1. 2H-WSe₂ (P6₃/mmc, no. 194), neutral native W interstitial, 24-atom cell, Se-rich: SevenNet-0 (machine-learned potential) (remark: doubtful: it includes the strain energy of another functional's geometry) defect formation energy 6.94 eV